Ag2InAlTe4 in I-4, (101) surface, ending in Te over In, from the bulk band edges
functional: r2SCAN+rVV10
electron affinity χ: 4.22 eV

NiV2O6 in P-1, (110) surface, ending in O over half a plane of O, O, V and V2O2, from the bulk band edges
functional: HSE06
electron affinity χ: 5.87 eV

cubic CaTiO3 in Pm-3m, (210) surface, ending in half a plane of CaO over TiO2, from the bulk band edges
functional: HSE06
electron affinity χ: 3.43 eV

triclinic ordered Ba0.75Sr0.25MoO4 in P1, #1, (001) surface plane, Sr termination above O, from the bulk band edges
functional: r2SCAN
electron affinity χ: 1.88 eV